Calculated properties

At the DD-RSH-CAM level, the chlorine interstitial (Cl_i) in YAG (Y3Al5O12) (remark: a lower state may be missing; an unsure finite-size correction; the carriers may be the host's own; a charge may not be stable; the host's gap may be too wide; this method missed its lab check) shows a transition level (3+/5+) above E_v of 1.12 eV and a transition level (3+/5+) below E_c of 6.96 eV. According to DFT (PBEsol), Pd2Al3 in P-3m1, no. 164 (D513, (10-11) plane sheared toward [-12-10], other stresses relaxed) (remark: the indices depend on the axes' setting, which may be turned 180° about c from the usual one) has a shear stress based on instantaneous area at a shear strain γ of 1.4% of 1.05 GPa, a shear stress based on instantaneous area at a shear strain γ of 3.5% of 2.59 GPa, a shear stress based on instantaneous area at a shear strain γ of 7% of 4.95 GPa, a shear stress based on instantaneous area at a shear strain γ of 10.5% of 7.19 GPa, a shear stress based on instantaneous area at a shear strain γ of 14% of 9.16 GPa and a shear stress based on instantaneous area at a shear strain γ of 17.5% of 10.8 GPa. At the DFT (PBEsol) level, Ca+W co-substituted HfO2 with the tetragonal P42/nmc structure (cation-site fractions: 6.25% Ca, 6.25% W) (fully relaxed, single Hf28Ca2W2O64 SQS) (remark: not checked against measurements; the tetragonal cell is distorted, and is tetragonal only on average) shows an orientationally averaged ε_∞ of 5.18. At the LAK on r2SCAN geometries level, an O atom (bonded to 1 In and 3 Zn; 2.93 Å from the defect) at interstitial H (charge +1; as a hydroxyl; nearest metals Zn at 2.4 Å, Zn at 2.5 Å, In at 2.6 Å, In at 2.7 Å and In at 2.7 Å) in In-Zn-O in the amorphous phase (In:Zn at. ratio 1:3) (remark: such values missed their lab check; a learned potential made the glass) shows an electric quadrupole coupling constant C_Q of the O-17 nucleus of 3.17 MHz. According to HSE06 hybrid DFT, P-for-In substitution near the interface of pseudomorphic In0.5Ga0.5As on InP(001) (in InP, 3.8 Å from interface 1, bonded to 4 P atoms) (remark: one site in one model; this method missed its lab check; includes rebonding) has a vertical charge transition level above the In0.5Ga0.5As VBM (charge +2 → +1) of 0.71 eV, a structural relaxation energy after vertical charging, q = +2 to q = +1 of 0.28 eV, a vertical charge transition level above the In0.5Ga0.5As VBM (charge +1 → +2) of -0.06 eV, a structural relaxation energy after vertical charging, q = +1 to q = +2 of 0.49 eV and a total mass-weighted displacement, +2/+1 of 4.2 amu^½ Å. At the LAK on r2SCAN geometries level, Te-doped InGaZnO4 (R3m, 11.1% of In sites substituted, 1.4×10²¹ cm⁻³) (non-SOC calculation, crystal with distinct Ga and Zn layers, ordered array of charge-neutral dopants, local symmetry C_s, undoped lattice constants from r2SCAN) (remark: the same calculation in HSE06 missed its lab check; another form is close in energy, and other methods may prefer it) shows a calculated bandgap shift upon doping, measured between the host-like band edges of 0.300 eV. According to HSE06 hybrid DFT, the manganese-calcium pair (Mn_Ga–Ca_Ga) in GaN (μ_tot(q = +1) = 2 μB, μ_tot(q = 0) = 3 μB) (remark: such values missed their lab check) has a PL band width W(0 K) for electron capture by the +1 state of 0.51 eV. At the r2SCAN meta-GGA level, an In atom (bonded to 6 O; 3.48 Å from the defect) at an O vacancy holding one H (charge +1; as H on metal; the missing O was bonded to 2 In, 1 Ga and 1 Zn; nearest metals Ga at 1.8 Å, Zn at 2.3 Å, In at 2.6 Å, In at 2.9 Å and In at 3.1 Å) in amorphous mixed oxide of indium, gallium and zinc in the atomic proportions 3:1:1 (remark: not checked against measurements; a learned potential made the glass; without the cell's charged background, about 0.2 eV higher per unit of positive charge; with the core hole its sign may differ) shows an initial-state chemical shift of the In 1s binding energy from its mean in the defect-free film of -0.04 eV and an initial-state chemical shift of the In 1s XPS binding energy from the same atom's defect-free value of 0.16 eV. At the r2SCAN with HSE06 band edges level, lead replacing carbon (Pb_C) in Si2CN4 in Aea2, no. 41 (remark: a charge may not be stable; the carriers may be the host's own; a further charge may be stable) shows a minimum stable charge q_min of -3 e. At the r2SCAN+rVV10 level, layered hexagonal (held flat) ZnO with Ga on 4.17% of the cation sites and compensating vacancies on 2.08% of the cation sites (stress-free, one quasi-random Zn45Ga2O48 cell) shows a lattice parameter a of 3.409 Å and a cell parameter c of 4.435 Å. According to B3LYP-D4/C-PCM, the intermediate in the aqueous oxidation of the Ga-As bond of Ga(OH)2(H2O)-AsH2 (a cluster model of GaAs) by H2O2 with H3O⁺ (3 further explicit waters, etchant at 1 mol/L, its parts already together, multistep oxidation; at this point: with the bond whole and a new group other than water on the metal) has a r(Ga–As_leaving) of 2.411 Å. According to RPBE//r2SCAN+rVV10, the etch step F2(g) → 2 F (together on the site's own Ge), with the surface's Ge-Ge (the named bond) and Ge-Ge (the named bond) parted, which frees GeBr2F2 (the first reaction of F2 near the Ge-Ge back bond of (*Ge)2GeBr2; once the site has reacted with 1 Br2) on mono-Br-terminated Ge(111), one Br per top-layer Ge (in-plane supercell area: 1.25 nm2) (remark: not checked against measurements; an adsorbed atom starts beneath the surface; includes the strain of a crowded layer) has a ΔE from the separated reactants to the product of -8.65 eV. According to RPBE//r2SCAN+rVV10, the reaction 1/2 N2(g) → N(surface) on N-covered Mo(211) at a coverage of 12.4 N atoms/nm², starting from the clean surface (in-plane supercell area: 0.97 nm2) (remark: r2SCAN+rVV10 missed its lab check; a rebuilt layer, which a real surface needn't reach; r2SCAN+rVV10's magnetism here may be an artefact) has an average reaction energy from zero to this coverage of -1.02 eV and an avg. reaction energy, initial coverage 8.3 nm⁻², final coverage as stated of -0.75 eV. At the HSE06 on r2SCAN+rVV10 geometries level, Mg/Si co-substituted GaN in the layered hexagonal phase, kept flat, with cation-site fractions of 8.33% and 8.33%, respectively (in-plane lattice fixed to that of wurtzite (0001) at +2% biaxial strain, one Ga40Mg4Si4N48 special quasirandom structure) (remark: not checked against measurements) shows a total energy relative to the wurtzite-structure film of 452.8 meV per formula unit. At the harmonic transition-state theory on r2SCAN+rVV10//rev-vdW-DF2 level, the surface step Al(CH3)3(ads) → Al(CH3)2(ads) + CH3(ads) on Al/Ni-terminated NiAl(110) with a preadsorbed CH3 coverage of 5.3 nm⁻² (periodic surface cell of 0.94 square nanometres) (remark: the same calculation in rev-vdW-DF2 missed its lab check on clean surfaces' barriers; the saddle has no imaginary mode on a rigid slab) shows a log10 of the reverse rate coefficient in s⁻¹ per surface site at 300 °C, for unit coverages of the reacting species of 7.5. At the HSE06 on HSE06+D3(BJ) geometries level, an O atom (bonded to 3 Hf at 2.07 to 2.23 Å; 0.0 Å from the defect's centre; 1.6 Å into the amorphous HfO2 from the interface) at an O dangling bond (backed by three Hf) (charge -1; 1.6 Å into the amorphous HfO2 from the interface) in a stack of amorphous HfO2 on monolayer WS2 (remark: one small model of the interface) shows a net charge on O from ground-state IAO population analysis of -0.82 e.